DFT results

| Crystal | Space group | System | Functional | Relative change in the (001) interplanar spacing [%] |
|---|---|---|---|---|
| ZrTiPd2 | P4/mmm | -1.5% biaxial strain in the (001) plane | r²SCAN | 1.675 |